Calculated properties

a single Rh adatom on bare α-Al2O3(0001); r2SCAN+rVV10; nearest-neighbor O distance at the lowest-energy site: 2.11 angstrom; adatom z coordinate at its ground-state site, with the clean surface's topmost atom at z = 0: 1.67 angstrom; Bader charge at the most stable site: -0.06 e; adatom local spin magnetic moment, magnitude, by Hirshfeld analysis at the energetically most favourable site: 1.07 μB